Calculated properties

Formula  Space group  Case  Theory  Remark  E_vac − E_CBM [eV]
Pb1 S1 Se1 Zn1(10-10) slab  No. 186  10.2 Å slab  DFT-LDA  -  4.35
ordered SnS0.5Se0.5  -  2D slab  GGA-PBE  doubtful: the k-points may have missed a band edge, or a crossing of bands  3.28
As1 In3 N1 P1(11-20) slab  No. 156  4.0 Å slab  GGA-PBEsol  -  3.83
Ge1 Si3 Sn2(1 0 0) slab  No. 44  8.2 Å film with H-terminated surfaces  PW91  -  3.48